First-principles data

## Si (space group P6₃/mmc, hexagonal), (0001) slab, hexagonal-diamond structure, 19.0 Å slab, relaxed in the 1×1 cell, cut between atomic planes 2.37 Å apart
r2SCAN meta-GGA results
remark: may depend on the slab's thickness; may be a surface state
ionization energy from the highest occupied level: 4.57 eV

## AsGa (space group F4̄3m, cubic), (110) cleavage with H occupying interstitial sites on the fracture plane, 1 H per primitive surface unit cell (4.4 nm⁻²), cell charge q = 0, layer spacing d = 2.00 Å at the cut, Ga/As termination on both sides, cleaved surface relaxed with H on it
r2SCAN meta-GGA results
remark: may be a surface state
ionization potential (IP) of the highest occupied state for the H-decorated surface: 5.36 eV

## AlN (space group P63mc), cleavage through a sheet of Bi on N sites in the (10-10) plane, wurtzite structure, 1.62 Bi per nm² or 1 per 4 primitive cells of the plane, neutral cell, cut between atomic planes 1.79 Å apart, with Al and N outermost on both sides, with Bi on the relaxed surface after cleaving
r2SCAN meta-GGA results
remark: may depend on the slab's thickness; may be a surface state
ionization potential (IP) of the highest occupied state for the Bi-decorated surface: 4.51 eV

## BeSe (space group F4̄3m, cubic), (110) slab, bulk cleaved between atomic layers separated by 1.83 Å, 18.3 Å slab with Be and Se in each outermost layer, after relaxation in the 1×1 in-plane cell
r2SCAN meta-GGA results
remark: may be a surface state
ionization energy from the highest occupied level: 6.22 eV